DFT results

TiO$_{2}$(001) (anatase, hydroxylated, terminal OH at 4.7 nm⁻²), surface Ti atom (bonded to 5 O, and to O of the adsorbate; 1.6 Å below the adsorbate-free surface's top heavy atom) beside intact adsorbed acetylacetone (enol), adsorbate coverage of 0.78 per nm²; r²SCAN on r²SCAN+rVV10 geometries (remark: the real surface's full reconstruction is left out); Bader atomic charge q(Ti) in the electronic ground state: 2.34 e